Simulation summary

When C6H5N3O2 (P2_12_12_1, no. 19) is calculated with r²SCAN+rVV10, the electron effective mass is 6.90 m₀.